Task: estimate the r²SCAN + SOC result for conduction electrons in AgCuAl2Te4 (space group I-42m, tetragonal) (remark: The undoped crystal's own electrons and holes change the coefficient by 10 μV/K or more up to 10¹⁸ per cm³ at 900 K, and the second set's often at heavier doping and lower temperature too. Those values hang on the gap, and on giving electrons and holes the same relaxation time. r2SCAN usually makes a gap too narrow. HSE06 gives these bands a gap of 1.30 eV).
Answer: Seebeck coefficient at 900 K (doping 1e+18 per cm³) -536 μV/K, Seebeck coefficient at 900 K (doping 1e+19 per cm³) -355 μV/K, Seebeck coefficient at 900 K (doping 1e+20 per cm³) -191 μV/K and Seebeck coefficient at 900 K (doping 1e+21 per cm³) -95 μV/K

Task: estimate the r²SCAN + SOC result for holes in wurtzite-derived Mg2SbN3 (space group Cmc21).
Answer: Seebeck coefficient at 900 K (doping 1e+18 per cm³) 801 μV/K, Seebeck coefficient at 900 K (doping 1e+19 per cm³) 603 μV/K, Seebeck coefficient at 900 K (doping 1e+20 per cm³) 407 μV/K and Seebeck coefficient at 900 K (doping 1e+21 per cm³) 225 μV/K

Q: What does r²SCAN + SOC give for holes in the valence band of TaCoSi (space group Pnma, orthorhombic) (remark: The undoped crystal's own electrons and holes change the coefficient by 10 μV/K or more up to 10²¹ per cm³ at 300 K, up to 10²¹ at 600 K and up to 10²¹ at 900 K, and the second set's often at heavier doping and lower temperature too. Those values, of which some even have their sign reversed, hang on the overlap, and on giving electrons and holes the same relaxation time. HSE06 gives these bands no gap)?
A: The Seebeck coefficient at 900 K (doping 1e+18 per cm³) is -8 μV/K, the Seebeck coefficient at 900 K (doping 1e+19 per cm³) is -8 μV/K, the Seebeck coefficient at 900 K (doping 1e+20 per cm³) is -7 μV/K and the Seebeck coefficient at 900 K (doping 1e+21 per cm³) is 7 μV/K.

Task: estimate the r²SCAN + SOC result for conduction electrons in Ruddlesden–Popper Nd2Ti2O5S2 (remark: The undoped crystal's own electrons and holes change the coefficient by 10 μV/K or more up to 10¹⁸ per cm³ at 900 K, and the second set's often at heavier doping and lower temperature too. Those values hang on the gap, and on giving electrons and holes the same relaxation time. r2SCAN usually makes a gap too narrow. In the DFT code and without spin-orbit coupling, HSE06 gives these bands a gap of 2.02 eV).
Answer: Seebeck coefficient at 900 K (doping 1e+18 per cm³) -624 μV/K, Seebeck coefficient at 900 K (doping 1e+19 per cm³) -473 μV/K, Seebeck coefficient at 900 K (doping 1e+20 per cm³) -276 μV/K and Seebeck coefficient at 900 K (doping 1e+21 per cm³) -91 μV/K

Q: What does HSE06 + SOC give for holes in the valence band of AgIn3Se5 (space group P1, triclinic)?
A: The Seebeck coefficient at 900 K (doping 1e+18 per cm³) is 677 μV/K, the Seebeck coefficient at 900 K (doping 1e+19 per cm³) is 481 μV/K, the Seebeck coefficient at 900 K (doping 1e+20 per cm³) is 291 μV/K and the Seebeck coefficient at 900 K (doping 1e+21 per cm³) is 130 μV/K.

Task: estimate the HSE06 + SOC result for conduction electrons in Y2AgCuO4 (space group P-6m2, hexagonal).
Answer: Seebeck coefficient at 900 K (doping 1e+18 per cm³) -676 μV/K, Seebeck coefficient at 900 K (doping 1e+19 per cm³) -478 μV/K, Seebeck coefficient at 900 K (doping 1e+20 per cm³) -288 μV/K and Seebeck coefficient at 900 K (doping 1e+21 per cm³) -144 μV/K

Q: What does r²SCAN + SOC give for conduction electrons in MgTiF6 (space group R-3, rhombohedral) (remark: The electrons are so heavy that they may hop rather than move in bands, which the calculation assumes)?
A: The Seebeck coefficient at 900 K (doping 1e+18 per cm³) is -938 μV/K, the Seebeck coefficient at 900 K (doping 1e+19 per cm³) is -739 μV/K, the Seebeck coefficient at 900 K (doping 1e+20 per cm³) is -541 μV/K and the Seebeck coefficient at 900 K (doping 1e+21 per cm³) is -341 μV/K.

Q: What does r²SCAN + SOC give for holes in the valence band of KBaPO4 (space group Pnma, orthorhombic) (remark: The holes are so heavy that they may hop rather than move in bands, which the calculation assumes)?
A: The Seebeck coefficient at 900 K (doping 1e+18 per cm³) is 861 μV/K, the Seebeck coefficient at 900 K (doping 1e+19 per cm³) is 662 μV/K, the Seebeck coefficient at 900 K (doping 1e+20 per cm³) is 464 μV/K and the Seebeck coefficient at 900 K (doping 1e+21 per cm³) is 265 μV/K.

Q: What does r²SCAN + SOC give for holes in the valence band of Bi3AsS3 (space group P21/m, monoclinic) (remark: The undoped crystal's own electrons and holes change the coefficient by 10 μV/K or more up to 10¹⁹ per cm³ at 300 K, up to 10²⁰ at 600 K and up to 10²⁰ at 900 K, and the second set's often at heavier doping and lower temperature too. Those values hang on the gap, and on giving electrons and holes the same relaxation time. r2SCAN usually makes a gap too narrow. HSE06 gives these bands a gap of 0.05 eV)?
A: The Seebeck coefficient at 900 K (doping 1e+18 per cm³) is 7 μV/K, the Seebeck coefficient at 900 K (doping 1e+19 per cm³) is 27 μV/K, the Seebeck coefficient at 900 K (doping 1e+20 per cm³) is 143 μV/K and the Seebeck coefficient at 900 K (doping 1e+21 per cm³) is 100 μV/K.

Q: What does r²SCAN + SOC give for holes in the valence band of GeSe (space group R-3m, rhombohedral) (remark: The undoped crystal's own electrons and holes change the coefficient by 10 μV/K or more up to 10¹⁹ per cm³ at 300 K, up to 10²⁰ at 600 K and up to 10²⁰ at 900 K, and the second set's often at heavier doping and lower temperature too. Those values, of which some even have their sign reversed, hang on the gap, and on giving electrons and holes the same relaxation time. r2SCAN usually makes a gap too narrow. HSE06 gives these bands a gap of 0.19 eV)?
A: The Seebeck coefficient at 900 K (doping 1e+18 per cm³) is -80 μV/K, the Seebeck coefficient at 900 K (doping 1e+19 per cm³) is -69 μV/K and the Seebeck coefficient at 900 K (doping 1e+20 per cm³) is 41 μV/K.

Q: What does r²SCAN + SOC give for holes in the valence band of MgSc2SnO6 (space group R3, rhombohedral)?
A: The Seebeck coefficient at 900 K (doping 1e+18 per cm³) is 904 μV/K, the Seebeck coefficient at 900 K (doping 1e+19 per cm³) is 705 μV/K, the Seebeck coefficient at 900 K (doping 1e+20 per cm³) is 507 μV/K and the Seebeck coefficient at 900 K (doping 1e+21 per cm³) is 308 μV/K.

Q: What does r²SCAN + SOC give for conduction electrons in SrIrP (space group P213, cubic) (remark: The undoped crystal's own electrons and holes change the coefficient by 10 μV/K or more up to 10²¹ per cm³ at 300 K, up to 10²¹ at 600 K and up to 10²¹ at 900 K, and the second set's often at heavier doping and lower temperature too. Those values, of which some even have their sign reversed, hang on the overlap, and on giving electrons and holes the same relaxation time. r2SCAN can close a real gap. HSE06 gives these bands no gap)?
A: The Seebeck coefficient at 900 K (doping 1e+18 per cm³) is 9 μV/K, the Seebeck coefficient at 900 K (doping 1e+19 per cm³) is 9 μV/K, the Seebeck coefficient at 900 K (doping 1e+20 per cm³) is 9 μV/K and the Seebeck coefficient at 900 K (doping 1e+21 per cm³) is 7 μV/K.

Q: What does r²SCAN + SOC give for holes in Cu2BeSiSe4 (space group I-42m) (remark: The undoped crystal's own electrons and holes change the coefficient by 10 μV/K or more up to 10¹⁸ per cm³ at 900 K, and the second set's often at heavier doping and lower temperature too. Those values hang on the gap, and on giving electrons and holes the same relaxation time. r2SCAN usually makes a gap too narrow. HSE06 gives these bands a gap of 1.63 eV)?
A: The Seebeck coefficient at 900 K (doping 1e+18 per cm³) is 495 μV/K, the Seebeck coefficient at 900 K (doping 1e+19 per cm³) is 508 μV/K, the Seebeck coefficient at 900 K (doping 1e+20 per cm³) is 318 μV/K and the Seebeck coefficient at 900 K (doping 1e+21 per cm³) is 159 μV/K.

Task: estimate the HSE06 + SOC result for holes in the valence band of Ca2(SO3)(SO4) (space group P-1, triclinic) (remark: The holes are so heavy that they may hop rather than move in bands, which the calculation assumes).
Answer: Seebeck coefficient at 900 K (doping 1e+18 per cm³) 785 μV/K, Seebeck coefficient at 900 K (doping 1e+19 per cm³) 587 μV/K, Seebeck coefficient at 900 K (doping 1e+20 per cm³) 388 μV/K and Seebeck coefficient at 900 K (doping 1e+21 per cm³) 189 μV/K

Q: What does HSE06 + SOC give for holes in the valence band of BaIn2O4 (space group P21/m, monoclinic)?
A: The Seebeck coefficient at 900 K (doping 1e+18 per cm³) is 872 μV/K, the Seebeck coefficient at 900 K (doping 1e+19 per cm³) is 674 μV/K, the Seebeck coefficient at 900 K (doping 1e+20 per cm³) is 476 μV/K and the Seebeck coefficient at 900 K (doping 1e+21 per cm³) is 280 μV/K.

Task: estimate the HSE06 + SOC result for conduction electrons in Sr3Ca3As4P2 (space group P-62m, hexagonal).
Answer: Seebeck coefficient at 900 K (doping 1e+18 per cm³) -387 μV/K, Seebeck coefficient at 900 K (doping 1e+19 per cm³) -397 μV/K, Seebeck coefficient at 900 K (doping 1e+20 per cm³) -220 μV/K and Seebeck coefficient at 900 K (doping 1e+21 per cm³) -98 μV/K